First-principles data

formula & space group & theory & remark & E_f [eV atom⁻¹] \\
\hline
ZrTiV₃Ir & No. 160 & vdW-DF-C09 & doubtful: it includes the strain energy of another functional's geometry & -0.4 \\